Simulation summary

Au₅Zn₄Ge [P4/mmm]
functional: r2SCAN meta-GGA
V/N: 16.2 Å^3/atom

CdCl₆ [P1̄]
functional: r2SCAN+rVV10
V/N: 25.9 Å^3/atom

Mg₁₇PdGa₁₁ [Cm]
functional: r2SCAN meta-GGA
V/N: 18.9 Å^3/atom

CaNiGe₃ [Cmmm]
functional: r2SCAN meta-GGA
V/N: 18.4 Å^3/atom

LaFe₄Cm₃O₁₂ [Pm]
functional: r2SCAN+U
V/N: 11.9 Å^3/atom

KLiHfO₃ [Cmcm]
functional: r2SCAN meta-GGA
V/N: 13.4 Å^3/atom

K₃PaU₂O₉ [P3̄m1]
functional: r2SCAN meta-GGA
V/N: 16.1 Å^3/atom

ZrZnIn [Cmmm]
functional: r2SCAN meta-GGA
V/N: 19.6 Å^3/atom

Sr3CaN2I2 [Cm]
functional: r2SCAN+rVV10
V/N: 25.6 Å^3/atom

YZrSi [P4/nmm]
functional: r2SCAN meta-GGA
V/N: 22.9 Å^3/atom

FrNbOBr₄ [C2]
functional: r2SCAN+rVV10
V/N: 30.1 Å^3/atom

NaTl₂InF₆ [Fm3̄m]
functional: r2SCAN meta-GGA
V/N: 16.2 Å^3/atom

Ni5Cu2Zn2 [C2/m]
functional: r2SCAN meta-GGA
V/N: 11.1 Å^3/atom

Ca₂CuSn₆ [Amm2]
functional: r2SCAN meta-GGA
V/N: 26.4 Å^3/atom

AgIn2Po3At [Cm]
functional: r2SCAN+rVV10
V/N: 38.7 Å^3/atom

Zr₂CoAu [Amm2]
functional: r2SCAN meta-GGA
V/N: 18.6 Å^3/atom